Computed values

crystal; symmetry; theory; result; experiment
HfZrN2; R-3m; the Boltzmann equation for a metal (on r2SCAN's electron-phonon coupling, with PBEsol's spin-orbit correction); "electron mean free path λ at 300 K (r2SCAN, with any SOC correction) 4.3 nm; phonon-limited electrical resistivity at 300 K 19.34 uOhm cm; 300 K resistivity of 8-nm-wide square nanowires from r2SCAN, corrected for spin-orbit interaction where applicable 27.3 uOhm cm; electron Drude lifetime τD at T = 300 K from r2SCAN, with spin–orbit correction if any 4.2 fs; ρ_max/ρ_min over directions (r2SCAN, SOC-corrected where applicable) 1.23; lowest principal value of ρe-ph at 300 K from r2SCAN with any correction for spin-orbit interaction 18.14 uOhm cm"; -
rock-salt TaC; Fm-3m; the Boltzmann equation for a metal (on r2SCAN's electron-phonon coupling, with PBEsol's spin-orbit correction); "electron mean free path λ at 300 K (r2SCAN, with any SOC correction) 3.6 nm; phonon-limited electrical resistivity at 300 K 19.83 uOhm cm; 300 K resistivity of 8-nm-wide square nanowires from r2SCAN, corrected for spin-orbit interaction where applicable 24.4 uOhm cm; electron Drude lifetime τD at T = 300 K from r2SCAN, with spin–orbit correction if any 3.5 fs; ρ_max/ρ_min over directions (r2SCAN, SOC-corrected where applicable) 1.00; lowest principal value of ρe-ph at 300 K from r2SCAN with any correction for spin-orbit interaction 19.83 uOhm cm"; resistivity 30 μΩ cm (fcc, pyrolytic deposit)
Y₃Ni₂Ga₇; Cmmm; phonons alone in r2SCAN, at 300 K; "electron mean free path λ at 300 K (r2SCAN, with any SOC correction) 5.3 nm; phonon-limited electrical resistivity at 300 K 32.04 uOhm cm"; -
CaCu5-type SrCu₅; -; phonons alone in r2SCAN, at 300 K; "electron mean free path λ at 300 K (r2SCAN, with any SOC correction) 12.2 nm; resistivity due to phonon scattering at 300 K, calculated with the r2SCAN functional and any correction for spin-orbit interaction 10.27 uOhm cm"; -
Sc₃AsSe₂; Immm; phonons alone in r2SCAN, at 300 K; "electron mean free path λ at 300 K (r2SCAN, with any SOC correction) 5.9 nm; phonon-limited electrical resistivity at 300 K 24.29 uOhm cm"; -
HfSiS; P4/nmm; the Boltzmann equation for a metal (on r2SCAN's electron-phonon coupling, with PBEsol's spin-orbit correction); "electron mean free path λ at 300 K (r2SCAN, with any SOC correction) 23.4 nm; resistivity due to phonon scattering at 300 K, calculated with the r2SCAN functional and any correction for spin-orbit interaction 21.48 uOhm cm; 300 K resistivity of 8-nm-wide square nanowires from r2SCAN, corrected for spin-orbit interaction where applicable 65.1 uOhm cm; electron Drude lifetime τD at T = 300 K from r2SCAN, with spin–orbit correction if any 37.3 fs; resistivity anisotropy ρ_max/ρ_min 5.48; phonon-limited electrical resistivity at 300 K in the lowest-resistivity direction 15.63 uOhm cm"; -
Ta2NbC2; C2/c; the Boltzmann equation for a metal (on r2SCAN's electron-phonon coupling, with PBEsol's spin-orbit correction); "electron mean free path λ at 300 K (r2SCAN, with any SOC correction) 7.4 nm; resistivity due to phonon scattering at 300 K, calculated with the r2SCAN functional and any correction for spin-orbit interaction 21.51 uOhm cm; 300 K resistivity of 8-nm-wide square nanowires from r2SCAN, corrected for spin-orbit interaction where applicable 40.5 uOhm cm; electron momentum relaxation time at 300 K (Drude model) 13.0 fs; ρ_max/ρ_min over directions (r2SCAN, SOC-corrected where applicable) 4.77; lowest principal value of ρe-ph at 300 K from r2SCAN with any correction for spin-orbit interaction 10.53 uOhm cm"; -
Ca₂ScO₃; Immm; phonons alone in r2SCAN, at 300 K; "electron mean free path λ at 300 K (r2SCAN, with any SOC correction) 6.9 nm; resistivity due to phonon scattering at 300 K, calculated with the r2SCAN functional and any correction for spin-orbit interaction 23.78 uOhm cm"; -
Ba2RhCu; P63/mmc; phonons alone in r2SCAN, at 300 K; "electron mean free path λ at 300 K (r2SCAN, with any SOC correction) 27.6 nm; phonon-limited electrical resistivity at 300 K 23.26 uOhm cm"; -
Nb₃Mo₂Ru; Cmmm; phonons alone in r2SCAN, at 300 K; "electron mean free path λ at 300 K (r2SCAN, with any SOC correction) 9.9 nm; phonon-limited electrical resistivity at 300 K 13.06 uOhm cm"; -
beta-ZrSi; Cmcm; phonons alone in r2SCAN, at 300 K; "electron mean free path λ at 300 K (r2SCAN, with any SOC correction) 18.6 nm; resistivity due to phonon scattering at 300 K, calculated with the r2SCAN functional and any correction for spin-orbit interaction 13.42 uOhm cm"; -
Y₃Zr₂N₄; C2/m; phonons alone in r2SCAN, at 300 K; "electron mean free path λ at 300 K (r2SCAN, with any SOC correction) 5.8 nm; phonon-limited electrical resistivity at 300 K 57.79 uOhm cm"; -
HfNb₃C₄; Pm3̄m; the Boltzmann equation for a metal (on r2SCAN's electron-phonon coupling, with PBEsol's spin-orbit correction); "electron mean free path λ at 300 K (r2SCAN, with any SOC correction) 3.7 nm; resistivity due to phonon scattering at 300 K, calculated with the r2SCAN functional and any correction for spin-orbit interaction 25.71 uOhm cm; 300 K resistivity of 8-nm-wide square nanowires from r2SCAN, corrected for spin-orbit interaction where applicable 32.7 uOhm cm; electron momentum relaxation time at 300 K (Drude model) 4.2 fs; ρ_max/ρ_min over directions (r2SCAN, SOC-corrected where applicable) 1.00; lowest principal value of ρe-ph at 300 K from r2SCAN with any correction for spin-orbit interaction 25.71 uOhm cm"; -
CaIn₂; P6₃/mmc; phonons alone in r2SCAN, at 300 K; "electron mean free path λ at 300 K (r2SCAN, with any SOC correction) 29.5 nm; resistivity due to phonon scattering at 300 K, calculated with the r2SCAN functional and any correction for spin-orbit interaction 30.65 uOhm cm"; -
Ca₅ScO₆; C2/m; phonons alone in r2SCAN, at 300 K; "electron mean free path λ at 300 K (r2SCAN, with any SOC correction) 10.7 nm; resistivity due to phonon scattering at 300 K, calculated with the r2SCAN functional and any correction for spin-orbit interaction 25.99 uOhm cm"; -
Y₃HfN₄; Cmmm; the Boltzmann equation for a metal (on r2SCAN's electron-phonon coupling, with PBEsol's spin-orbit correction); "electron mean free path λ at 300 K (r2SCAN, with any SOC correction) 12.8 nm; resistivity due to phonon scattering at 300 K, calculated with the r2SCAN functional and any correction for spin-orbit interaction 15.52 uOhm cm; 300 K resistivity of 8-nm-wide square nanowires from r2SCAN, corrected for spin-orbit interaction where applicable 33.3 uOhm cm; electron Drude lifetime τD at T = 300 K from r2SCAN, with spin–orbit correction if any 13.1 fs; resistivity anisotropy ρ_max/ρ_min 1.03; phonon-limited electrical resistivity at 300 K in the lowest-resistivity direction 15.35 uOhm cm"; -
Al₈Si; I4/mmm; phonons alone in r2SCAN, at 300 K; "electron mean free path λ at 300 K (r2SCAN, with any SOC correction) 15.1 nm; phonon-limited electrical resistivity at 300 K 4.37 uOhm cm"; -
HfCuSi₂; P4/nmm; the Boltzmann equation for a metal (on r2SCAN's electron-phonon coupling, with PBEsol's spin-orbit correction); "electron mean free path λ at 300 K (r2SCAN, with any SOC correction) 8.1 nm; phonon-limited electrical resistivity at 300 K 20.76 uOhm cm; 300 K resistivity of 8-nm-wide square nanowires from r2SCAN, corrected for spin-orbit interaction where applicable 35.0 uOhm cm; electron Drude lifetime τD at T = 300 K from r2SCAN, with spin–orbit correction if any 11.7 fs; ρ_max/ρ_min over directions (r2SCAN, SOC-corrected where applicable) 1.79; lowest principal value of ρe-ph at 300 K from r2SCAN with any correction for spin-orbit interaction 17.70 uOhm cm"; -
Hf₂ZrAlN; Cmcm; the Boltzmann equation for a metal (on r2SCAN's electron-phonon coupling, with PBEsol's spin-orbit correction); "electron mean free path λ at 300 K (r2SCAN, with any SOC correction) 5.5 nm; phonon-limited electrical resistivity at 300 K 29.42 uOhm cm; 300 K resistivity of 8-nm-wide square nanowires from r2SCAN, corrected for spin-orbit interaction where applicable 18.9 uOhm cm; electron Drude lifetime τD at T = 300 K from r2SCAN, with spin–orbit correction if any 11.3 fs; ρ_max/ρ_min over directions (r2SCAN, SOC-corrected where applicable) 9.01; lowest principal value of ρe-ph at 300 K from r2SCAN with any correction for spin-orbit interaction 13.93 uOhm cm"; -
TaW; Fd3̄m; the Boltzmann equation for a metal (on r2SCAN's electron-phonon coupling, with PBEsol's spin-orbit correction); "electron mean free path λ at 300 K (r2SCAN, with any SOC correction) 9.6 nm; resistivity due to phonon scattering at 300 K, calculated with the r2SCAN functional and any correction for spin-orbit interaction 7.67 uOhm cm; 300 K resistivity of 8-nm-wide square nanowires from r2SCAN, corrected for spin-orbit interaction where applicable 16.4 uOhm cm; electron Drude lifetime τD at T = 300 K from r2SCAN, with spin–orbit correction if any 10.9 fs; ρ_max/ρ_min over directions (r2SCAN, SOC-corrected where applicable) 1.00; lowest principal value of ρe-ph at 300 K from r2SCAN with any correction for spin-orbit interaction 7.67 uOhm cm"; -
Zr₅CSb₃; P6₃/mcm; the Boltzmann equation for a metal (on r2SCAN's electron-phonon coupling, with PBEsol's spin-orbit correction); "electron mean free path λ at 300 K (r2SCAN, with any SOC correction) 1.9 nm; phonon-limited electrical resistivity at 300 K 183.37 uOhm cm; 300 K resistivity of 8-nm-wide square nanowires from r2SCAN, corrected for spin-orbit interaction where applicable 126.8 uOhm cm; electron Drude lifetime τD at T = 300 K from r2SCAN, with spin–orbit correction if any 6.4 fs; ρ_max/ρ_min over directions (r2SCAN, SOC-corrected where applicable) 2.42; lowest principal value of ρe-ph at 300 K from r2SCAN with any correction for spin-orbit interaction 111.60 uOhm cm"; -
CaAcHg2; Fm-3m; the Boltzmann equation for a metal (on r2SCAN's electron-phonon coupling, with PBEsol's spin-orbit correction); "electron mean free path λ at 300 K (r2SCAN, with any SOC correction) 4.4 nm; phonon-limited electrical resistivity at 300 K 37.20 uOhm cm; 300 K resistivity of 8-nm-wide square nanowires from r2SCAN, corrected for spin-orbit interaction where applicable 53.3 uOhm cm; electron Drude lifetime τD at T = 300 K from r2SCAN, with spin–orbit correction if any 6.1 fs; ρ_max/ρ_min over directions (r2SCAN, SOC-corrected where applicable) 1.00; lowest principal value of ρe-ph at 300 K from r2SCAN with any correction for spin-orbit interaction 37.20 uOhm cm"; -
Sc₈OsPt₂; C2/m; the Boltzmann equation for a metal (on r2SCAN's electron-phonon coupling, with PBEsol's spin-orbit correction); "electron mean free path λ at 300 K (r2SCAN, with any SOC correction) 1.5 nm; phonon-limited electrical resistivity at 300 K 212.39 uOhm cm; 300 K resistivity of 8-nm-wide square nanowires from r2SCAN, corrected for spin-orbit interaction where applicable 202.8 uOhm cm; electron Drude lifetime τD at T = 300 K from r2SCAN, with spin–orbit correction if any 6.8 fs; ρ_max/ρ_min over directions (r2SCAN, SOC-corrected where applicable) 1.76; lowest principal value of ρe-ph at 300 K from r2SCAN with any correction for spin-orbit interaction 178.86 uOhm cm"; -
Sc₁₀Ge₃Sb₃; P6̄2m; the Boltzmann equation for a metal (on r2SCAN's electron-phonon coupling, with PBEsol's spin-orbit correction); "electron mean free path λ at 300 K (r2SCAN, with any SOC correction) 3.9 nm; phonon-limited electrical resistivity at 300 K 72.41 uOhm cm; 300 K resistivity of 8-nm-wide square nanowires from r2SCAN, corrected for spin-orbit interaction where applicable 97.7 uOhm cm; electron Drude lifetime τD at T = 300 K from r2SCAN, with spin–orbit correction if any 14.2 fs; ρ_max/ρ_min over directions (r2SCAN, SOC-corrected where applicable) 1.11; lowest principal value of ρe-ph at 300 K from r2SCAN with any correction for spin-orbit interaction 67.70 uOhm cm"; -
BaPtIn₂; Cmcm; the Boltzmann equation for a metal (on r2SCAN's electron-phonon coupling, with PBEsol's spin-orbit correction); "electron mean free path λ at 300 K (r2SCAN, with any SOC correction) 7.5 nm; phonon-limited electrical resistivity at 300 K 33.43 uOhm cm; 300 K resistivity of 8-nm-wide square nanowires from r2SCAN, corrected for spin-orbit interaction where applicable 52.5 uOhm cm; electron Drude lifetime τD at T = 300 K from r2SCAN, with spin–orbit correction if any 11.5 fs; ρ_max/ρ_min over directions (r2SCAN, SOC-corrected where applicable) 1.39; lowest principal value of ρe-ph at 300 K from r2SCAN with any correction for spin-orbit interaction 29.12 uOhm cm"; -
MgIr₂Be₂; P4/mbm; the Boltzmann equation for a metal (on r2SCAN's electron-phonon coupling, with PBEsol's spin-orbit correction); "electron mean free path λ at 300 K (r2SCAN, with any SOC correction) 7.6 nm; phonon-limited electrical resistivity at 300 K 43.16 uOhm cm; 300 K resistivity of 8-nm-wide square nanowires from r2SCAN, corrected for spin-orbit interaction where applicable 60.6 uOhm cm; electron Drude lifetime τD at T = 300 K from r2SCAN, with spin–orbit correction if any 13.2 fs; ρ_max/ρ_min over directions (r2SCAN, SOC-corrected where applicable) 2.63; lowest principal value of ρe-ph at 300 K from r2SCAN with any correction for spin-orbit interaction 34.23 uOhm cm"; -
NiIr₂; Immm; the Boltzmann equation for a metal (on r2SCAN's electron-phonon coupling, with PBEsol's spin-orbit correction); "electron mean free path λ at 300 K (r2SCAN, with any SOC correction) 5.1 nm; phonon-limited electrical resistivity at 300 K 13.48 uOhm cm; 300 K resistivity of 8-nm-wide square nanowires from r2SCAN, corrected for spin-orbit interaction where applicable 16.9 uOhm cm; electron Drude lifetime τD at T = 300 K from r2SCAN, with spin–orbit correction if any 10.9 fs; ρ_max/ρ_min over directions (r2SCAN, SOC-corrected where applicable) 1.38; lowest principal value of ρe-ph at 300 K from r2SCAN with any correction for spin-orbit interaction 11.59 uOhm cm"; -
pyrite-type platinum dibismuthide; Pa3̄; the Boltzmann equation for a metal (on r2SCAN's electron-phonon coupling, with PBEsol's spin-orbit correction); "electron mean free path λ at 300 K (r2SCAN, with any SOC correction) 19.0 nm; resistivity due to phonon scattering at 300 K, calculated with the r2SCAN functional and any correction for spin-orbit interaction 36.18 uOhm cm; 300 K resistivity of 8-nm-wide square nanowires from r2SCAN, corrected for spin-orbit interaction where applicable 121.3 uOhm cm; electron momentum relaxation time at 300 K (Drude model) 31.3 fs; ρ_max/ρ_min over directions (r2SCAN, SOC-corrected where applicable) 1.00; lowest principal value of ρe-ph at 300 K from r2SCAN with any correction for spin-orbit interaction 36.18 uOhm cm"; -
ordered Hf₀.₂₅Ti₀.₇₅N; Cmmm; the Boltzmann equation for a metal (on r2SCAN's electron-phonon coupling, with PBEsol's spin-orbit correction); "electron mean free path λ at 300 K (r2SCAN, with any SOC correction) 3.2 nm; phonon-limited electrical resistivity at 300 K 23.17 uOhm cm; 300 K resistivity of 8-nm-wide square nanowires from r2SCAN, corrected for spin-orbit interaction where applicable 27.3 uOhm cm; electron Drude lifetime τD at T = 300 K from r2SCAN, with spin–orbit correction if any 4.4 fs; ρ_max/ρ_min over directions (r2SCAN, SOC-corrected where applicable) 1.11; lowest principal value of ρe-ph at 300 K from r2SCAN with any correction for spin-orbit interaction 22.32 uOhm cm"; -
Sc₂HfN₃; P3̄m1; the Boltzmann equation for a metal (on r2SCAN's electron-phonon coupling, with PBEsol's spin-orbit correction); "electron mean free path λ at 300 K (r2SCAN, with any SOC correction) 11.7 nm; phonon-limited electrical resistivity at 300 K 13.26 uOhm cm; 300 K resistivity of 8-nm-wide square nanowires from r2SCAN, corrected for spin-orbit interaction where applicable 28.8 uOhm cm; electron Drude lifetime τD at T = 300 K from r2SCAN, with spin–orbit correction if any 12.9 fs; ρ_max/ρ_min over directions (r2SCAN, SOC-corrected where applicable) 1.38; lowest principal value of ρe-ph at 300 K from r2SCAN with any correction for spin-orbit interaction 12.04 uOhm cm"; -
CaGaGe; P6₃/mmc; phonons alone in r2SCAN, at 300 K; "electron mean free path λ at 300 K (r2SCAN, with any SOC correction) 6.4 nm; phonon-limited electrical resistivity at 300 K 110.72 uOhm cm"; -
Hf₂NbC₃; P3̄m1; the Boltzmann equation for a metal (on r2SCAN's electron-phonon coupling, with PBEsol's spin-orbit correction); "electron mean free path λ at 300 K (r2SCAN, with any SOC correction) 5.4 nm; resistivity due to phonon scattering at 300 K, calculated with the r2SCAN functional and any correction for spin-orbit interaction 27.78 uOhm cm; 300 K resistivity of 8-nm-wide square nanowires from r2SCAN, corrected for spin-orbit interaction where applicable 47.6 uOhm cm; electron momentum relaxation time at 300 K (Drude model) 7.71 fs; ρ_max/ρ_min over directions (r2SCAN, SOC-corrected where applicable) 1.05; lowest principal value of ρe-ph at 300 K from r2SCAN with any correction for spin-orbit interaction 26.93 uOhm cm"; -